DFT results

a-Al2O3 with OH (reconstructed) + 0.9 HF nm⁻², recoil ejection of AlF(OH) from the surface, individual trajectory after a 16.22 eV surface-normal kick toward the vacuum on AlF(OH) as a whole, linked to the slab by 2 Al–O bonds, its Al located 2.05 Å below the uppermost atom, 1.11 nm² cell at 0 K
functional: r2SCAN molecular dynamics
remark: a learned potential made the glass
maximum substrate atom displacement at the moment of AlF(OH) escape: 1.29 angstrom